Calculated properties

crystal; space group; case; method; remark; volume [A^3/atom]
Li2I3; R-3c; pressure: 8 GPa; MACE-MPA-0 (machine-learned potential); doubtful: it relaxed to a cell whose proportions differ from the given one's by over 8%; 23.6
RbPbI2Br; Pmmm; at 6 GPa; PET-OMAD-S+D3(BJ) (machine-learned potential); -; 32.8